Simulation summary

Q: What does r2SCAN meta-GGA give for TaCuPtPd [I-4m2]?
A: The resistivity–mean free path product in the basal plane is 8.161 10⁻¹⁶ Ω m² and the bulk resistivity × MFP, c direction is 26.55 10⁻¹⁶ Ω m².